First-principles data

We ran r²SCAN on NiB (nickel monoboride) [I41/amd] and found that its minimum B–B interatomic distance is 1.78 Å and its closest Ni–B contact distance is 2.08 Å.